gaseous SnMe3I⁺, doublet, cation of: iodotrimethyltin by ωB97X-D3(BJ) => q_Hirshfeld(Sn) 0.60 e, Hirshfeld group charge of each methyl ligand 0.00 e, q_Hirshfeld(I) 0.40 e, spin population (Hirshfeld) of the tin atom 0.02, Hirshfeld Nα − Nβ for each methyl ligand 0.03, spin population (Hirshfeld) of the iodine atom 0.95
6-atom Ag cluster on the bare, p(2×2)-reconstructed Ge(100) surface with buckled dimers, energetically best mounded or standing shape by r²SCAN+rVV10 (remark: may include a change of the surface itself; an atom lies within the surface) => smallest Ag-Ag separation within the cluster 2.74 Å, shortest interatomic distance to Ge in the surface 2.55 Å, cluster charge by Bader (QTAIM) partitioning 0.39 e, cluster-projected net spin moment, Hirshfeld scheme 0.0 μ_B, adhesion energy of the cluster to the support, without cluster relaxation energy (positive = attractive) 8.68 eV
Hf(NEtMe)4 adsorbed on bare CoSi2(111), ending in a Si-Co-Si trilayer, molecular adsorption, coverage 0.91 nm⁻² by r²SCAN+rVV10 => min. d(Hf–Co), adsorbate Hf to surface Co 3.23 Å, min. d(N–Si), adsorbate N to surface Si 1.87 Å, largest Hf-N bond length change, adsorbed minus free molecule 0.268 Å, largest C-N bond length change, adsorbed minus free molecule 0.050 Å, largest C-H bond length change, adsorbed minus free molecule -0.014 Å
gaseous Si(SiCl3)Cl, name: chloro(trichlorosilyl)silicon by B2GP-PLYP-D3(BJ)//ωB97X-D3(BJ) (remark: not checked against measurements) => EA (vertical) 1.90 eV, adiabatic electron affinity 2.30 eV, vertical electron detachment energy of the anion 2.59 eV
Cl_i in a-InGaZnO4, at a site where it relaxes in charge state -1 to a chloride ion with one Cl–Zn bond of 2.42 Å and two Cl–In bonds of 2.95 and 2.96 Å, Fermi level at the CBM, relative to ½Cl2 by r²SCAN (remark: a learned potential made the glass; not checked against measurements; one site in one model) => E_form, charge state -1 -0.34 eV
non-crystalline In–Ga–Zn oxide with [In]:[Ga]:[Zn] = 3:1:2, O atom (bonded to 1 In, 1 Ga and 2 Zn at 1.87 to 2.17 Å), melt-quench model no. 3, without defects by r²SCAN with semicore states (remark: such values missed their lab check; a learned potential made the glass) => ¹⁷O quadrupole coupling C_Q (eQV_zz/h) 2.45 MHz
gaseous SiH3(NiPr2), name: (diisopropylamino)silane (DIPAS) by ωB97X-D3(BJ) => largest ∠H–Si–N 115 °
non-crystalline In–Ga–Zn oxide with [In]:[Ga]:[Zn] = 2:1:3, O atom (of a hydroxyl; neighbours In at 2.17 Å (which has 6 O), In at 2.28 Å (6 O), In at 2.46 Å (4 O); H at 1.051 Å; 1.05 Å from the defect) at interstitial H (charge -1; as a hydroxyl; nearest metals Zn at 2.4 Å, Zn at 2.5 Å, In at 2.6 Å, In at 2.6 Å and In at 2.7 Å) by r²SCAN (remark: such values missed their lab check; a learned potential made the glass; metals trap two of the electrons, and in HSE06 such forms are almost never as stable as charge +1; includes a lasting rearrangement of the glass; the sign means little, as η is near 1) => ¹⁷O quadrupole coupling C_Q (eQV_zz/h) 2.26 MHz, asymmetry parameter of the nuclear quadrupole interaction 0.83
non-crystalline In–Ga–Zn oxide with [In]:[Ga]:[Zn] = 4:2:3, In atom (bonded to 5 O; 3.55 Å from the defect) at an O vacancy (charge 0; the missing O was bonded to 1 In, 1 Ga and 1 Zn; nearest metals Ga at 1.5 Å, In at 1.7 Å, Zn at 2.3 Å, In at 3.2 Å and Zn at 3.4 Å) by LAK on r²SCAN geometries (remark: such values missed their lab check, which had only other elements; a learned potential made the glass) => ¹¹⁵In quadrupolar coupling constant C_Q 187 MHz
bare (111)-oriented silver surface, ordered monolayer of the thiol C10H5F17S (R-SH → RS* + ½ H2, R = 1H,1H,2H,2H-perfluorodecyl), grafting density 2.78 molecules/nm², 1 per simulation cell by rev-vdW-DF2 (remark: not checked against measurements; without the metal adatoms that real thiolates bind) => average reaction energy per adsorbate (uncoated surface and gas as reference, negative = favourable) -1.35 eV, ΔE_rxn per unit area (vs uncoated surface + gas, negative if exothermic) -3.8 eV/nm²
isolated Cu adatom on H-covered Si(111) (H bound 1:1 to the top-layer Si atoms) by transition-state theory on r²SCAN+rVV10 (remark: this method missed its lab check on barriers; the adatom is metastable, as it's lower once it enters or rearranges the surface; only a scale, as the barrier is under 3 kT) => hop frequency per pathway in the easiest direction at 100 °C 1.9e+11 s⁻¹, hop frequency per pathway in the easiest direction at 250 °C 4.1e+11 s⁻¹, hop frequency per pathway in the easiest direction at 400 °C 6.4e+11 s⁻¹
removal of one neutral iodine atom from InI2⁺ in vacuum to leave InI⁺ by ωB97M-V//ωB97X-D3(BJ) (remark: not checked against measurements) => dissociation energy (T = 0 K) 2.29 eV
non-crystalline In–Ga–Zn oxide with [In]:[Ga]:[Zn] = 3:1:1, In atom (bonded to 5 O; 3.62 Å from the defect) at an O vacancy (charge 0; the missing O was bonded to 3 In; nearest metals In at 1.7 Å, In at 2.0 Å, In at 2.6 Å, Zn at 3.3 Å and In at 3.6 Å) by LAK on r²SCAN geometries (remark: such values missed their lab check, which had only other elements; a learned potential made the glass) => ¹¹⁵In quadrupolar coupling constant C_Q -263 MHz
gas-phase dissociation InMe2(NSi2H6) → InMe(NSi2H6) + CH3 by ωB97M-V//ωB97X-D3(BJ) (remark: not checked against measurements) => dissociation energy at 0 K 2.75 eV
α-aluminum fluoride, C_{F} by DD-RSH-CAM => luminescence band width at room temperature for capture of a hole by the defect with charge 0 1.06 eV
bare (0001)-oriented ruthenium surface, N atom (bonded to 2 C and Sn; one of 2 alike) of intact adsorbed Sn(NMe2)4, θ = 0.99 nm⁻² by RPBE ΔSCF on r²SCAN+rVV10 geometries (remark: its lab check passed, but had no case like this; partly dissociated, with a bond stretched by over 18%; at best metastable, as a reacted form is lower) => BE(N 1s) relative to the Fermi edge with single-line experimental calibration 397.29 eV
interface-adjacent O vacancy in the Al2O3/4H-SiC(0001) heterostructure, 4H-SiC(000-1)/a-Al2O3, C face, interface 2, 1.8 Å into a-Al2O3, site coordinated by 3 Al by r²SCAN (remark: one site in one model; includes a wider rearrangement of the stack; not converged with the cell's size; a lower structure may be missing; the same calculation in HSE06 missed its lab check) => effective Hubbard correlation energy U of the defect at charge +1 0.38 eV
AlMe2Cl adsorbed on bare monoclinic ZrO2(001), coverage 0.93 per nm², intact by HSE06-D3//r²SCAN+rVV10 (remark: not checked against measurements; the surface is metastable, as it has a lower form; at best metastable, as a reacted form is lower in r2SCAN+rVV10; a bond of the surface opens) => E_ads (vs. ½ [AlMe2Cl]2) -2.81 eV
bare AlN(10-10), O atom (in O2; bonded to O, and to Al of the surface; one of 2 alike) of reacted H2O2 (split into O2 (on Al) and 2 × H (on N)), coverage 1.08 per nm² by r²SCAN ΔSCF on r²SCAN+rVV10 geometries (remark: its lab check passed, but had no case like this; other products may be lower; less sure, as electrons probably drifted into a level that the hole pulls down) => O 1s core ionization energy (relative to the vacuum level of the surface with no adsorbate, calibrated using one experimental peak) 535.46 eV
gaseous Hf(SH)2, name: bis(sulfanyl)hafnium by binary-encounter-Bethe (BEB) theory on Hartree-Fock orbitals with an ωB97M-V threshold (remark: not checked against measurements; Hartree-Fock's electronic state may differ from DFT's) => total cross section for ionization by electron impact at 8 eV 0.115 Å², total cross section for ionization by electron impact at 10 eV 0.770 Å², total cross section for ionization by electron impact at 12 eV 1.92 Å², total cross section for ionization by electron impact at 15 eV 4.13 Å², total cross section for ionization by electron impact at 20 eV 7.45 Å², total cross section for ionization by electron impact at 30 eV 11.0 Å²
a-SiO2 substrate with 4.1 Si-CH3 sites per square nanometre, inhibitor layer of aniline (bound by aniline → C6H6N* + H*, opening a bond of the surface), in-plane cell area 1.45 nm² by r²SCAN+rVV10 (remark: this method missed its lab check on layers' densities and losses; one patch of a glass that a learned potential made; sensitive to the site; the slab may have a lower form; this layer may not form) => reaction energy per newly adsorbed molecule as the surface density rises from 0 to 0.7 molecules/nm² -1.29 eV, reaction energy per newly adsorbed molecule as the surface density rises from 0.7 to 1.4 molecules/nm² -0.58 eV, reaction energy per newly adsorbed molecule as the surface density rises from 1.4 to 2.1 molecules/nm² -0.59 eV, reaction energy per newly adsorbed molecule as the surface density rises from 2.1 to 2.8 molecules/nm² -0.11 eV, reaction energy per newly adsorbed molecule as the surface density rises from 2.8 to 3.4 molecules/nm² 0.54 eV
one Bi atom on suspended single-layer 1H-MoSe2 with two vertically aligned Se vacancies, one per face, as-landed position, N_sheet = 79 with PBC by HSE06+rVV10 on r²SCAN+rVV10 geometries => HOMO energy relative to the vacuum level on the atom's side -5.51 eV, absolute LUMO level on the vacuum scale, atom side -4.83 eV
fluorine incorporated in place of oxygen in an amorphous Ga-Zn-O network (Ga-to-Zn ratio of 2 to 1), on a threefold-coordinated O site with Ga neighbors at 1.89, 1.93 and 1.96 Å in the pristine host by HSE06 (relaxed in HSE06) (remark: a learned potential made the glass; not checked against measurements; one site in one model) => ΔE_rxn of O vacancy filling (½F2 reference, charge 0 → +1, EF = EC, negative when favored) -4.67 eV, ΔE_rxn of O vacancy filling (½F2 reference, charge +2 → +1, EF = EC, negative when favored) -4.35 eV
a-HfO2 with an OH site density of 6.7 sites/nm², reaction OH* + toluidine → C7H8N* + H2O (toluidine = p-toluidine), in-plane cell area 1.19 nm² by HSE06-D3(BJ)//r²SCAN+rVV10 (remark: not checked against measurements; one patch of a glass that a learned potential made) => adsorbed-product state energy with respect to the isolated reactants -0.58 eV, overall reaction energy, separated reactants to separated products 0.30 eV, ΔE, separated reactants → separated products, annealed surface 0.01 eV, desorption energy E_des of the gas-phase product 0.88 eV
the gas-phase dissociation BHCl2 → BHCl + Cl by r²SCAN-D4//ωB97X-D3(BJ) (remark: not checked against measurements) => dissociation energy at 0 K 5.10 eV
GaH + F⁺ + 2e⁻ channel in the electron ionization of gas-phase GaHF by r²SCAN-D4//ωB97X-D3(BJ) (remark: not checked against measurements) => minimum energy thermochemically required for the reaction at 0 K 21.78 eV
oxygen vacancy defect in an amorphous Al2O3 capacitor with top and bottom W(110) electrodes, N = 8.8×10¹³ cm⁻², a-Al2O3 site coordinated to 3 Al, 3.7 Å from the electrode's outermost plane at interface 1 by r²SCAN (remark: one site in one model) => shortest Al-Al distance across the vacancy 2.69 Å
W(NtBu)2(NMe2)2 adsorbed on Si0.5Ge0.5(100)-(2×1), with one H on each dimer atom, molecular adsorption, coverage 0.41 nm⁻² by r²SCAN+rVV10 (remark: one random arrangement of the alloy) => closest nonbonded contact between adsorbate H and surface Si 3.06 Å
aqueous half-reaction [Cu(H2O)6]³⁺ + e⁻ ⇌ [Cu(H2O)6]²⁺ by r²SCAN-D4/SMD//B3LYP-D4 with 12 explicit outer waters (remark: the method's mean absolute error on like measurements is 0.30 V; a species often fell apart among outer waters) => standard electrode potential relative to the standard hydrogen electrode (SHE) 1.73 V
surface reaction AlH(acac)(ads) → AlH(ads) + acac(ads) on Al/Co-terminated CoAl(110), acac: acetylacetonate by rev-vdW-DF2 (remark: this method missed its lab check; a much lower path may exist; an earlier saddle may be higher) => energy barrier for the surface reaction from the adsorbed initial state 1.99 eV
magnesium oxide [Fm-3m, no. 225], Ni_{Mg} by DD-RSH-CAM (remark: this method missed its lab check on levels) => PL FWHM (300 K, electron capture, initial charge +1) 0.81 eV
erbium-doped wurtzite GaN (33.3% of cation sites), cell and ions relaxed to zero stress, one Ga32Er16N48 SQS cell, single ferroelectric domain by PBEsol (remark: not checked against measurements) => elastic stiffness C11 234 GPa, elastic stiffness C12 125 GPa, elastic stiffness C13 115 GPa, elastic stiffness C33 207 GPa, elastic stiffness C44 62 GPa